DFT results

| Formula | Case | Functional | Remark | Ge 2p CLS vs. the same atom with the defect absent [eV] | Initial-state contribution to the Ge 2p core-level shift relative to the same atom without the defect [eV] | ΔEB^final(Ge 2p), screening term only, vs. the same atom without the defect [eV] |
|---|---|---|---|---|---|---|
| HfO2 film on the Ge(001) substrate | Ge atom (bonded to 1 P at 2.40 Å and 3 Ge at 2.44 to 2.47 Å; bonded to the added P; 1.9 Å into the Ge from the interface) at a Ge dangling bond (backed by two Ge and one O) with P in place of the Ge (charge 0; 0.3 Å into the Ge from the interface) in a stack | PBEsol ΔSCF on HSE06 geometries | atoms' shifts narrowly missed their lab check; one small model of the interface; includes a wider rearrangement of the stack | 0.04 | 0.02 | 0.02 |